{"formula": "hcp Ru(0001) with an ordered adlayer of one O atom per two primitive surface cells", "case": "p(2×1) pattern, 13 Å² surface cell", "xc": "DFT (r2SCAN)", "remark": "not checked against measurements; the layer's order was imposed", "fraction of reflected electrons with conserved in-plane wavevector": 0.57, "fraction of electrons undergoing interband reflection": 0.42}
{"formula": "Si(100)-(2×1), with one H on each dimer atom", "case": "(1-ethyl-1,4-cyclohexadiene)(ethylbenzene)ruthenium adsorbed, 1.18 nm² cell", "xc": "transition-state theory on rev-vdW-DF2//r²SCAN+rVV10", "remark": "not checked against measurements", "log10 of the rate constant for non-dissociative desorption in s⁻¹ at 150 °C": 12.2}
{"formula": "Cl on O's site in a stack of amorphous SiO2 between Ru(0001) electrodes with 1.1 more O per nm²", "case": "2.1 Å from the electrode's outer plane at interface 1, at a site bonded to 1 Ru + 1 Si, 10.5×10¹³ per cm²", "xc": "DFT (PBEsol)", "remark": "one site in one model; the defect moves or rebonds away from this site; not checked against measurements", "E_f(EF,electrode) relative to molecular Cl2 and molecular O2 [eV]": 0.96}
{"formula": "amorphous Ga-Zn oxide (Ga:Zn = 2:1)", "case": "O atom (bonded to 2 Ga and 1 Zn at 1.81 to 1.99 Å) (the 3rd highest in coupling of 3 such), defect-free, quenched sample 1", "xc": "LAK on r²SCAN geometries", "remark": "such values missed their lab check; a learned potential made the glass", "¹⁷O quadrupole coupling C_Q (eQV_zz/h) [MHz]": 5.08}
{"formula": "Rh(111)/Si-terminated 3C-SiC(111) coincidence interface containing P", "case": "substitution at the most open Rh site, coverage one solute per 0.75 nm², 4 and 3 surface cells matched, relative rotation 30°, SiC strained 0.7% and 0.7%", "xc": "DFT (r2SCAN)", "remark": "not checked against measurements; an idealized interface, with no sites tried inside the SiC", "segregation energy ΔE_seg from a bulk Rh substitutional site (negative if bound) [eV]": -0.44}
{"formula": "H3PO4-assisted hydrolysis of the Si–N bond in the silicon nitride cluster model Si(NH2)2F-NH2 in aqueous solution", "case": "associative pathway, 3 additional explicit waters, etchant concentration 1 mol/L", "xc": "ωB97M-V/C-PCM//B3LYP-D4", "remark": "this method missed its lab check; ωB97M-V's Si-N barriers are far below those from measured etch rates", "largest free energy barrier at 25 °C measured from the reactants or any preceding on- or off-pathway minimum [kJ/mol]": 106.2, "log₁₀(k_TST/s⁻¹) per bond (25 °C, [etchant] = 1 M)": -5.8}
{"formula": "GaN", "sg": "F-43m", "case": "inclusion of four hexagonally stacked layers on (111), both faces together, repeated every 49 Å", "xc": "HSE06 on r²SCAN geometries", "remark": "not checked against measurements; a shift away from the gap comes only from the repetition", "computed narrowing of the energy gap Eg [eV]": 0.070, "valence-band offset relative to the perfect crystal (positive when the edge is higher) [eV]": 0.079, "conduction band offset relative to the perfect crystal (positive upward) [eV]": 0.009}
{"formula": "gaseous NbOF3", "xc": "PBE0-D3(BJ)", "total dipole moment [D]": 1.19, "HOMO level [eV]": -10.72, "computed energy difference between the LUMO and the HOMO [eV]": 8.44, "zero-point energy (ZPE) [kJ/mol]": 25.6, "S°_298 [J/(mol K)]": 322, "strongest infrared absorption peak, harmonic wavenumber [cm⁻¹]": 715}
{"formula": "D019 Al3Y", "sg": "P63/mmc", "case": "r2SCAN lattice parameters and atomic positions", "xc": "r²SCAN+SOC", "average Fermi velocity [×10⁵ m/s]": 7.09}
{"formula": "beta-silicon nitride", "case": "oxygen in an interstitial position neighboring hydrogen in an interstitial position, charge 0, spin 1/2, about C1 symmetry, nucleus: Si with 4 N at 1.73 to 1.74 Å, 2.96 Å from the atom with the most spin", "xc": "hybrid DFT (HSE06)", "remark": "this charge is never the stable one", "integrated spin magnetization in the atom's Voronoi volume [electrons]": -0.001, "atomic d spin population ρd (PAW sphere) [electrons]": -0.001}
{"formula": "freestanding Hf0.5Zr0.5O2 membrane with (110) faces and 6 cation layers, derived from the tetragonal P42/nmc polymorph", "case": "hkl relative to a 3.6 Å × 3.6 Å × 5.2 Å cell, alternating Hf and Zr cation planes, each surface covered with 1 H2O per 26 Å² cell", "xc": "one-shot HSE06 on r²SCAN+rVV10 orbitals and geometries", "remark": "not checked against measurements; it may have no barrier to the lower form; sensitive to the arrangement of H; only metastable", "ionisation potential shift relative to the clean slab (measured from the bulk valence band maximum, averaged over the two faces) [eV]": -0.97}
{"formula": "amorphous 1:1:4 indium-gallium-zinc oxide", "case": "Ga atom (neighbours O at 1.88, 1.91, 1.92 and 2.04 Å; H at 1.74 Å; nearest metal Zn at 2.90 Å; 1.74 Å from the defect) at an O vacancy holding one H (charge +1; as H on metal; the missing O was bonded to 1 In, 1 Ga and 2 Zn; nearest metals Ga at 1.9 Å, Zn at 2.0 Å, In at 2.5 Å, Zn at 2.6 Å and Zn at 3.3 Å)", "xc": "LAK ΔSCF on r²SCAN geometries", "remark": "not checked against measurements; a learned potential made the glass; without the cell's charged background, about 0.2 eV higher per unit of positive charge", "ΔBE(Ga 2p) relative to the Ga mean in the defect-free film [eV]": 0.34}
{"formula": "polar orthorhombic (Pca21) ZrO2 with La on 3.12% of the cation sites and Ta on 3.12% of the cation sites", "case": "stress-free, one quasi-random Zr30LaTaO64 cell", "xc": "DFT (r2SCAN)", "remark": "not checked against measurements", "bulk modulus (Voigt–Reuss–Hill average) [GPa]": 196, "shear modulus (Voigt–Reuss–Hill average) [GPa]": 102}
{"formula": "rhodium silicide (Rh2Si)", "sg": "Pnma", "case": "(010) slab, axes: 5.5 × 3.9 × 7.4 Å", "xc": "r²SCAN+rVV10//rev-vdW-DF2", "remark": "not checked against measurements", "surface energy σ [J/m²]": 2.55}
{"formula": "Mo (110), bare", "case": "reaction Mo(C6H6)2 → C12H11Mo* + H* (by C-H scission) at a full inhibitor layer of aniline (bound by aniline → C6H6N* + ½ H2; 2.6 per nm²), in-plane cell area 1.54 nm²", "xc": "r²SCAN+rVV10", "remark": "an unconfirmed saddle; the inhibitors move aside, over an unknown barrier", "QTAIM charge of the reacting Mo atom at the transition state [e]": 0.45, "QTAIM charge of the reacting C atom at the transition state [e]": -0.29, "QTAIM charge of the reacting H atom at the transition state [e]": -0.16}
{"formula": "rubidium–ruthenium neutral-atom pair in isolation", "case": "lowest state found, E(AB) − E(A) − E(B)", "xc": "scalar-relativistic ωB97M-V", "remark": "not checked against measurements", "interatomic potential at 0.7 Å [eV]": 796.3, "interatomic potential at 0.8 Å [eV]": 494.3, "interatomic potential at 0.9 Å [eV]": 307.3, "interatomic potential at 1 Å [eV]": 190.9, "interatomic potential at 1.1 Å [eV]": 120.2, "interatomic potential at 1.2 Å [eV]": 76.31}